DFT results

gaseous Ti(allyl)Cl3 | PBE0-D3(BJ) | min. d(Ti-C) (central atom–ligand) 2.168 Å | longest titanium-carbon distance from centre to ligand 2.451 Å | min. d(Ti-Cl) (central atom–ligand) 2.199 Å | longest titanium-chlorine distance from centre to ligand 2.211 Å | intrinsic atomic orbital partial charge on the central titanium 1.22 e | QTAIM charge on the central Ti 1.98 e